{"formula": "PbCdZrTe4", "sg": "R3m", "xc": "GGA-PBEsol", "enthalpy of formation [eV/atom]": -0.45}
{"formula": "Sn5C3Ge2", "sg": "R3m", "xc": "rSCAN", "remark": "doubtful: it includes the strain energy of another functional's geometry", "enthalpy of formation [eV/atom]": 0.67}
{"formula": "wurtzite gallium phosphide", "experiment": "GaP (cubic, F-43m): formation enthalpy = -102.5 kJ/mol (298 K)", "xc": "PBE+D3", "enthalpy of formation [eV/atom]": -0.43}
{"formula": "KInClBr", "sg": "P4mm", "xc": "MACE-MPA-0 (machine-learned potential)", "enthalpy of formation [eV/atom]": -1.36}
{"formula": "ordered Ti0.5Zr0.5C", "sg": "P4/mmm", "xc": "rev-vdW-DF2", "enthalpy of formation [eV/atom]": -0.89}
{"formula": "VMoP2", "sg": "P3m1", "xc": "LDA", "enthalpy of formation [eV/atom]": -0.84}
{"formula": "Ga2NAs", "sg": "P-4m2", "xc": "GGA-PBEsol", "enthalpy of formation [eV/atom]": -0.15}
{"formula": "YScN2", "sg": "P4/mmm", "xc": "GGA-PBEsol", "enthalpy of formation [eV/atom]": -1.90}
{"formula": "CuZn2O3", "sg": "P3m1", "case": "P3m1-ordered, unlike-pair fraction 33%", "xc": "SevenNet-0 (machine-learned potential)", "enthalpy of formation [eV/atom]": -1.11}
{"formula": "PdCoOTe", "sg": "R3m", "xc": "r²SCAN", "remark": "doubtful: it includes the strain energy of another functional's geometry", "enthalpy of formation [eV/atom]": -0.32}
{"formula": "K2AgVS4", "sg": "Fddd", "xc": "r²SCAN", "enthalpy of formation [eV/atom]": -1.13}
{"formula": "AuVF4", "sg": "Pmmn", "xc": "PBE+U", "enthalpy of formation [eV/atom]": -2.34}
{"formula": "La2ScTaO7", "sg": "Cmmm", "xc": "GGA-PBE", "enthalpy of formation [eV/atom]": -3.18}
{"formula": "V2WTi2C5", "sg": "R-3m", "xc": "r2SCAN+rVV10", "remark": "doubtful: it includes the strain energy of another functional's geometry", "enthalpy of formation [eV/atom]": -0.66}
{"formula": "Na3CaYSe4", "sg": "P-43m", "xc": "rSCAN", "remark": "doubtful: it includes the strain energy of another functional's geometry", "enthalpy of formation [eV/atom]": -1.48}
{"formula": "Ga2Al2N3As", "sg": "Pm", "xc": "PET-MAD-S 1.6 (machine-learned potential)", "enthalpy of formation [eV/atom]": -0.71}
{"formula": "Al4AsSb3", "sg": "R3m", "xc": "PET-OMat-S (machine-learned potential)", "enthalpy of formation [eV/atom]": -0.20}
{"formula": "distrontium ruthenate", "sg": "Fmmm", "xc": "WC", "remark": "doubtful: it includes the strain energy of another functional's geometry", "enthalpy of formation [eV/atom]": -2.35}
{"formula": "SnPtTe4", "sg": "P-3m1", "xc": "PBE+D3(BJ)", "enthalpy of formation [eV/atom]": -0.27}
{"formula": "Mn3Co3GaSi", "sg": "P4mm", "xc": "SevenNet-l3i5 (machine-learned potential)", "remark": "doubtful: it relaxed to a cell whose proportions differ from the given one's by over 8%", "enthalpy of formation [eV/atom]": -0.21}
{"formula": "Ni3Cu3Sn2", "sg": "Pmm2", "xc": "TPSS", "remark": "doubtful: it includes the strain energy of another functional's geometry", "enthalpy of formation [eV/atom]": -0.11}
{"formula": "TaPtSe4", "sg": "P2/m", "xc": "rev-vdW-DF2", "remark": "doubtful: it includes the strain energy of another functional's geometry", "enthalpy of formation [eV/atom]": -0.46}
{"formula": "ordered Ga0.5Al0.5N", "sg": "Cm", "xc": "RPBE", "remark": "doubtful: it includes the strain energy of another functional's geometry", "enthalpy of formation [eV/atom]": -0.71}
{"formula": "GaTe", "case": "sheet", "xc": "GGA-PBE", "enthalpy of formation [eV/atom]": -0.37}